formula	space group	case	theory	result
Zr2TiC3	Immm	on the lattice of Nb2TiC3	GGA-PBE	average nearest-neighbor distance 2.190 Å; ⟨d⟩ from the Zr site to its 6 NNs 2.235 Å
VPtSSe3	P3m1	-4.5% biaxial strain in the (0001) plane, other dimensions held	PBE+D3(BJ)	average nearest-neighbor distance 2.435 Å; shortest Pt–neighbor distance in the first coordination shell 2.464 Å; longest Pt–X distance (X = first-shell neighbor) 2.466 Å
Ga3As2Sb	P3m1	-	GGA-PBEsol	average nearest-neighbor distance 2.491 Å; lattice constant a 4.126 Å; lattice constant c 10.12 Å; ⟨d⟩ from the Ga site to its 4 NNs 2.529 Å
Ni2AlSe2	I4/mmm	on the lattice of Ni2TlSe2	GGA-PBE	average nearest-neighbor distance 2.599 Å; ⟨d⟩ from the Al site to its 8 NNs 3.403 Å
Pb2CGe	R3m	+5.4% shear strain between [0001] and [1-100]	GGA-PBEsol	average nearest-neighbor distance 2.404 Å; shortest Pb–neighbor distance in the first coordination shell 2.277 Å; longest Pb–X distance (X = first-shell neighbor) 2.439 Å
W2SbP2	P63/mmc	on the lattice of Cr2SbP2	rev-vdW-DF2	average nearest-neighbor distance 2.466 Å; ⟨d⟩ from the W site to its 3 NNs 2.407 Å
Ru2Co2NiSi10	R3m	+1.5% uniaxial strain along [0001], other dimensions held	GGA-PBE	average nearest-neighbor distance 2.365 Å; shortest Ni–neighbor distance in the first coordination shell 2.349 Å; longest Ni–X distance (X = first-shell neighbor) 2.399 Å
TiSi3O8	P3m1	on the lattice of GeSi3O8	GGA-PBE	average nearest-neighbor distance 1.613 Å; ⟨d⟩ from the Ti site to its 4 NNs 1.763 Å
elemental silicon	-	2D sheet	GGA-PBEsol	average nearest-neighbor distance 2.245 Å; thickness t measured between outermost atomic centres 0.000 Å; lattice constant a 3.889 Å; ⟨d⟩ from the Si site to its 3 NNs 2.245 Å
Bi2FeNiO6	R3	+2.25% uniaxial strain along [0001], other dimensions held	GGA-PBEsol	average nearest-neighbor distance 2.008 Å; shortest Ni–neighbor distance in the first coordination shell 1.989 Å; longest Ni–X distance (X = first-shell neighbor) 2.079 Å
orthorhombic perovskite barium metatitanate	-	+3.6% biaxial strain in the (001) plane, other dimensions held	DFT-LDA	average nearest-neighbor distance 2.058 Å; shortest Ti–neighbor distance in the first coordination shell 1.846 Å; longest Ti–X distance (X = first-shell neighbor) 2.187 Å
HfWO4	Pc	+6.75% shear strain between [001] and [010]	r²SCAN	average nearest-neighbor distance 2.031 Å; shortest W–neighbor distance in the first coordination shell 1.953 Å; longest W–X distance (X = first-shell neighbor) 2.232 Å